* ordered Sn₀.₅Si₀.₅O₂ in P2: PBEsol mean distance from Sn to its 4 nearest neighbours 1.940 Å